Calculations on a surface Ti atom (bonded to 2 F and 4 O, and to O of the adsorbate; 1.5 Å below the adsorbate-free surface's top heavy atom) beside intact adsorbed EtOH on F-covered anatase TiO2(101) surface with 5.2 nm⁻² terminal and 5.2 nm⁻² bridging F (0.86 nm⁻² coverage) with r²SCAN ΔSCF on r²SCAN+rVV10 geometries (remark: its lab check passed, but had no case like this; its calibration, in a metal, may not carry over; less sure, as electrons probably drifted into a level that the hole pulls down; functionals disagree widely; less sure for a transition metal in a compound) yield a core-level Ti 2p3/2 binding energy (from the vacuum level of the adsorbate-free surface, calibrated to one measured line) of 465.83 eV. Calculations on a surface Ti atom (bonded to 8 Si, and to N of the adsorbate; 0.1 Å above the adsorbate-free surface's top heavy atom; one of 2 alike) beside intact adsorbed Sn(NMe2)4 on bare C54-TiSi2(001) (coverage 0.64 per nm²) with r²SCAN ΔSCF on r²SCAN+rVV10 geometries (remark: its lab check passed, but had no case like this; the thin slab distorts; the surface is metastable, as it has a lower form; partly dissociated, with a bond stretched by over 18%; its calibration, in a metal, may not carry over; at best metastable, as a reacted form is lower) yield a core-level Ti 2p3/2 binding energy (from the Fermi level, calibrated to one measured line) of 454.28 eV. Calculations on a Ti atom (bonded to 1 O at 1.97 Å and 5 N at 2.10 to 2.15 Å; 2.0 Å from the defect's centre; in the electrode's outer plane) at an O vacancy (2.0 Å into the amorphous ZrO2 from the electrode's outer plane) in a stack of amorphous ZrO2 between TiN(001) electrodes with 5.2 more O per nm² with r²SCAN ΔSCF (remark: atoms' shifts narrowly missed their lab check; one small model of the interface; includes a wider rearrangement of the stack; atoms move off their sites; the defect has rebonded away from its first site) yield a core-level Ti 2p3/2 binding energy (from the Fermi level, calibrated to one measured line) of 455.85 eV and a core-level Ti 2p binding-energy shift (relative to the mean line inside the electrode without the defect) of 0.76 eV. With RPBE ΔSCF on r²SCAN+rVV10 geometries, we obtain for a surface Ti atom (bonded to H and 9 Ti, and to N, C and Si of the adsorbate; 0.3 Å above the adsorbate-free surface's top heavy atom) beside reacted SiMe2(NMe2)2 (split into C4H10NSi (on Ti), 2 × H (on Ti) and C2H6N (on Ti)) on bare Ti(0001) (coverage 0.84 per nm²) (remark: its lab check passed, but had no case like this; other products may be lower) a core-level Ti 2p3/2 binding energy (from the Fermi level, calibrated to one measured line) of 454.00 eV and a core-level Ti 2p3/2 binding-energy shift (relative to the substrate's own line) of 0.27 eV. With r²SCAN ΔSCF on r²SCAN+rVV10 geometries, we obtain for a surface Ti atom (bonded to 3 N, and to O of the adsorbate; level with the adsorbate-free surface's top heavy atom; one of 6 alike) beside reacted RuO4 (split into Ru (on Ti) and 4 × O (on Ti)) on bare TiN(111), ending in Ti (1.08 nm⁻² coverage) (remark: its lab check passed, but had no case like this; its calibration, in a metal, may not carry over; other products may be lower) a core-level Ti 2p3/2 binding energy (from the Fermi level, calibrated to one measured line) of 454.48 eV. With RPBE ΔSCF on r²SCAN+rVV10 geometries, we obtain for a Ti atom (in Cl3Ti; bonded to 3 Cl, and to 3 Ir of the surface) of the adsorbed product of the step TiCl4 → TiCl3* + Cl* on bare Ir(111) (coverage 0.98 per nm²) (remark: its lab check passed, but had no case like this; its calibration, in a metal, may not carry over; the product may have lower forms; less sure for a transition metal in a compound) a core-level Ti 2p3/2 binding energy (from the Fermi level, calibrated to one measured line) of 455.09 eV.